crystal	symmetry	system	method	result	experiment
InGaSSe	-	2D slab	PET-OMat-S+D3(BJ) (machine-learned potential)	lowest optical phonon at the zone centre (negative if imaginary) 45.92 cm⁻¹	-
Pb2TiRuO6	P4/mmm	-	MACE-MPA-0 (machine-learned potential)	lowest optical phonon at the zone centre (negative if imaginary) -100.7 cm⁻¹	-
HfTe2	P63/mmc	-	DFT (LDA)	lowest optical phonon at the zone centre (negative if imaginary) 17.06 cm⁻¹	-
GeSi2	Imma	pressure: 1.5 GPa	DFT-PBEsol	lowest optical phonon at the zone centre (negative if imaginary) 95.28 cm⁻¹	-
K3Sb	P63/mmc	pressure: 1.5 GPa	PET-OMAD-S (machine-learned potential)	lowest optical phonon at the zone centre (negative if imaginary) 37.95 cm⁻¹	-
Zr2MoHfSi4	Pm	-	PET-OMat-S (machine-learned potential)	lowest optical phonon at the zone centre (negative if imaginary) 126.5 cm⁻¹	-
Ta2ZnSn	Pmmm	-0.8% isotropic strain within the (001) plane	PET-OMAD-S (machine-learned potential)	lowest optical phonon at the zone centre (negative if imaginary) 33.35 cm⁻¹	-
MnCo	P-6m2	-	DFT (r2SCAN)	lowest optical phonon at the zone centre (negative if imaginary) 214.8 cm⁻¹	-
Si2N2O	Cmc21	-	DFT-PBEsol	lowest optical phonon at the zone centre (negative if imaginary) 175.4 cm⁻¹; mean electronic relative permittivity 3.392	-
W7Re	C2/m	-	GFN1-xTB (tight binding)	lowest optical phonon at the zone centre (negative if imaginary) 73.04 cm⁻¹	-
W3S5Se	Cm	+1% isotropic strain within the (001) plane	PBE+D3(BJ)	lowest optical phonon at the zone centre (negative if imaginary) 127.8 cm⁻¹	-
CrFePt2Ni4	Pmmm	-	PET-OMat-S (machine-learned potential)	lowest optical phonon at the zone centre (negative if imaginary) 96.59 cm⁻¹	-
Ti2CoCu	P4/mmm	-	DFT-PBEsol	lowest optical phonon at the zone centre (negative if imaginary) -60.63 cm⁻¹	-
PbLaNi2S6	Fm-3m	-	DFT-PBE	lowest optical phonon at the zone centre (negative if imaginary) -146.5 cm⁻¹	-
Sc2Ag2Sn	P4/mbm	-	PET-OMat-S (machine-learned potential)	lowest optical phonon at the zone centre (negative if imaginary) 50.05 cm⁻¹	-
CdSiO3	R-3c	-	DFT-PBE	lowest optical phonon at the zone centre (negative if imaginary) 102.9 cm⁻¹; mean electronic relative permittivity 4.344; long-wavelength refractive index (mean over directions) 2.084; birefringence (extraordinary less ordinary index) -0.022	CdSiO3 (orthorhombic): refractive index 1.739 (at 589 nm, single value listed)